DFT results

MnHg3Se4 [P-43m], +0.5% biaxial strain in the (111) plane | HSEsol | net magnetic moment 0.6 μB/atom
CaFeOTe [P21/m], -2% biaxial strain in the (001) plane | B3PW91 | net magnetic moment 0.0 μB/atom
FeMnSi [Cm] | v2-sregTM | net magnetic moment 0.0 μB/atom
InNiGaF6 [P312] | HISS | net magnetic moment 0.2 μB/atom
MnPt<sub>2</sub> [I4<sub>1</sub>/amd] | r2SCAN | net magnetic moment 0.0 μB/atom
NbTe<sub>4</sub>Ti<sub>2</sub> [C2/m], +1.5% biaxial strain in the (001) plane | PBEsol | net magnetic moment 0.1 μB/atom
Mn<sub>3</sub>Se<sub>4</sub> [Fd-3m], on the lattice of Ni3Se4 | r2SCAN | net magnetic moment 1.7 μB/atom
FeRh<sub>3</sub> [P6<sub>3</sub>/mmc] | r2SCAN (remark: not the ground state) | net magnetic moment 1.1 μB/atom